Simulation summary

Crystal	Space group	System	Method	Largest spin moment on one atom [μB]
NaCrO2	C2/m	-	PBE	2.733
Zr₂NiCoO₆	R3	-	PBEsol	2.516
ordered Ge₁.₅Si₁.₅N₄	R3	Al substituting for Ge, 1-in-6 replacement	LDA	0.046
TiHfTaNbO8	P-1	-	AM05	0.298